Computed values

[MACE-MPA-0 (machine-learned potential)] InCrO2 (R-3m), +1.5% biaxial strain in the (11-20) plane, other dimensions held (remark: without LO-TO splitting): maximum zone-center phonon frequency (no LO-TO splitting) = 550 cm⁻¹
[HSE06] Nb₄Co₃Ir (I4/mmm), uniaxial strain ∥ [110]: -4.5%, transverse dimensions constant (remark: without LO-TO splitting): maximum zone-center phonon frequency (no LO-TO splitting) = 303 cm⁻¹
[PET-MAD-S 1.6 (machine-learned potential)] Ta7Pt (I4/mmm), -1.5% uniaxial strain along [100], other dimensions held (remark: without LO-TO splitting): maximum zone-center phonon frequency (no LO-TO splitting) = 173 cm⁻¹
[AM05] WC-type zirconium monotelluride (remark: without LO-TO splitting): maximum zone-center phonon frequency (no LO-TO splitting) = 212 cm⁻¹
[PET-OMat-S (machine-learned potential)] Cs₃LaIn₂S₆ (Cm) (remark: without LO-TO splitting): maximum zone-center phonon frequency (no LO-TO splitting) = 259 cm⁻¹
[PET-OMat-S (machine-learned potential)] Ba3SrZn2P2Sb2 (Pm) (remark: without LO-TO splitting): maximum zone-center phonon frequency (no LO-TO splitting) = 335 cm⁻¹
[PBEsol] Co₂In₂Ge (P-3m1) (remark: without LO-TO splitting): maximum zone-center phonon frequency (no LO-TO splitting) = 239 cm⁻¹
[HSE06+D3] PS (C2/c) (remark: without LO-TO splitting): maximum zone-center phonon frequency (no LO-TO splitting) = 491 cm⁻¹